Calculated properties

According to r²SCAN, W4SeTe7 [Cm] (+0.8% uniaxial strain along [001]) has a calculated bandgap of 0.88 eV.
At the PET-MAD-S 1.6 (machine-learned potential) level, La2W4SiGe3C2 [I4mm] (+1.6% uniaxial strain along [110]) shows a volume of 16.9 Å3/atom.
At the HISS+SOC level, hexagonal TaHf2AlB8 [P6/mmm] (keeping the TaNb2AlB8 lattice) shows a calculated bandgap of 0.00 eV.
According to PET-OMAD-S (machine-learned potential), hexagonal ZrAgGa [P-6m2] (remark: without LO-TO splitting) has a highest phonon wavenumber at q = 0 (without LO–TO splitting) of 219 cm⁻¹.
According to PET-OMat-S (machine-learned potential), tetragonal AgCoP [P4/nmm] has a formation energy per atom of -0.22 eV/atom.
At the r²SCAN level, TaInS2 [P-6m2] (-1.2% uniaxial strain along [0001]) shows a phonon-induced electrical resistivity parallel to the basal plane at 300 K of 47.20 μΩ-cm, a c-axis electron-phonon resistivity at 300 K of 53.18 μΩ-cm, an electron-phonon coupling constant λ of 0.621 and a mean free path of electrons at 300 K of 6.145 nm.
At the r²SCAN level, orthorhombic La3Y3Mg2InAl3 [Imm2] shows a calculated density of 4.728 g/cc, an average distance from each atom to its closest neighbor of 3.245 Å, a lattice constant a of 5.358 Å, a b lattice parameter of 16.09 Å, a unit-cell parameter c of 7.561 Å and a mean In–neighbor distance (8 nearest neighbors) of 3.264 Å.
At the SCAN level, monoclinic YLuTa2O8 [C2] (remark: doubtful: it includes the strain energy of another functional's geometry) shows an E_mix (ref. YTaO4 and LuTaO4, both C2/c) of 1.198 meV per atom.
At the MS0 level, monoclinic ScCl2Br [C2/m] shows a calculated bandgap of 4.06 eV.
According to r²SCAN, trigonal MgZn2O3 [P3m1] (biaxial ε∥ = +3%, (0001) plane) has a lattice constant a of 3.324 Å, a unit-cell parameter c of 7.696 Å, a calculated density of 4.579 g/cc, an average distance from each atom to its closest neighbor of 1.985 Å, a smallest first-neighbour distance of oxygen of 1.980 Å and a longest O bond length in the first coordination shell of 2.011 Å.
According to r²SCAN, antiperovskite Rb3AuO [Pm-3m] has a formation energy per atom of -0.78 eV/atom.
At the HISS+SOC level, trigonal RbHgInF6 [P312] shows a calculated minimum direct band gap of 5.857 eV, a VRH shear modulus G of 10.07 GPa, a VRH-averaged elastic modulus E of 26.87 GPa, a single-crystal elastic constant C11 of 60.89 GPa, a single-crystal elastic constant C12 of 40.79 GPa and a single-crystal elastic constant C13 of 16.51 GPa.
At the r²SCAN level, SrAlInSnO6 [R3] shows a volume of 14.4 Å3/atom.
According to r²SCAN, orthorhombic TeSeO6 [Pnn2] has an average high-frequency dielectric constant of 4.195 and a polarization-averaged long-wavelength refractive index of 2.048.
At the evGW0@r2SCAN level, zinc blende AlSb (applied [110]–[001] shear of +2.25%) shows a calculated bandgap of 1.87 eV. In the lab, unstrained AlSb (F-43m) shows a band gap of 1.63 eV (300 K, bulk).
According to evGW0@r2SCAN, cubic MgZrIrAl [F-43m] has a calculated bandgap of 1.49 eV.